HSE06 at r²SCAN's lattice gives the Si<sub>Hf</sub>–C<sub>O</sub> complex in ferroelectric orthorhombic HfO<sub>2</sub> (charge -2, at a 4-fold site of O, C1 symmetry, local vibrational mode: the 2nd highest of 2) (remark: its lab check passed, but had no case like this; may lie within the host's longitudinal optical band) a harmonic frequency ω of 815 cm-1.
PBEsol gives the band of the O-H stretch of hydrogen-bonded OH bonded to Si (2 modes per cell) at the reacting site before the step Hf-O-H* + TiCl4 → Hf-O-TiCl3* + HCl (earlier: HfCl4 binds at O-H and loses Cl as HCl, then H2O replaces the grafted group's Cl with OH, releasing HCl (three times)) on Q³ α-cristobalite SiO<sub>2</sub>(101) surface (4.9 SiOH nm⁻²) (1.6 nm² cell) (remark: such values missed their lab check in r2SCAN+rVV10) a mean harmonic wavenumber weighted by IR intensity of 3069 cm-1.
r2SCAN gives H<sub>i</sub> in cubic BAs (F-43m) (charge -1, C3v symmetry, local vibrational mode: the 4th highest of 4, mostly of atoms other than the defect's H, in a phonon gap) (remark: its lab check passed, but had no case like this) a harmonic frequency ω of 381 cm-1, an ω<sub>harm</sub> (defect H → D) of 372 cm-1 and a harmonic frequency with ¹⁰B replacing one ¹¹B atom 1.20 Å from the defect's H of 397 cm-1.
RPBE at r²SCAN's lattice predicts that B on Ge's site in alpha-quartz GeO2 (P3121) (charge -1, C2 symmetry, local vibrational mode: the highest of 4, in a phonon gap) (remark: its lab check passed, but had no case like this) has a harmonic frequency ω of 768 cm-1.
rev-vdW-DF2 predicts that the band of the rock of CH3 bonded to Si (the highest in wavenumber of 3 such; 3 modes per cell) at the reacting site after the step N-H* + SiMe3(NMe2) → N-SiMe3* + HNMe2 on NH<sub>2</sub>/NH-terminated β-Si<sub>3</sub>N<sub>4</sub>(10-10) (4.5 NH<sub>2</sub> nm⁻², 4.5 NH nm⁻²) (1.3 nm² cell) (remark: such values missed their lab check in r2SCAN+rVV10; the product may have lower forms) has a mean harmonic wavenumber weighted by IR intensity of 837 cm-1.
RPBE at r²SCAN's lattice predicts that the Si<sub>C</sub>–Ga<sub>Si</sub> complex in 4H-SiC (P6<sub>3</sub>mc) (4H polytype, charge 0, Cs symmetry, local vibrational mode: the highest of 2, in a phonon gap) (remark: its lab check passed, but had no case like this) has a harmonic frequency ω of 662 cm-1.
r2SCAN gives C<sub>i</sub> in wurtzite AlN (charge +1, Cs symmetry, local vibrational mode: the only one, mainly a stretch of N-C) a harmonic frequency ω of 1756 cm-1, a harmonic frequency with ¹³C substituted for ¹²C at the defect C atom of 1721 cm-1 and a harmonic frequency ω with nitrogen-15 substituted for one nitrogen-14 atom at a distance of 1.24 Å from the defect's carbon of 1728 cm-1.
r2SCAN predicts that As on Ga's site next to Be on Ga's site in zinc-blende GaAs (F-43m) (charge +1, Cs symmetry, local vibrational mode: the highest of 3) has a harmonic frequency ω of 496 cm-1 and a harmonic vibrational frequency (64-site supercell, single k-point) of 508 cm-1.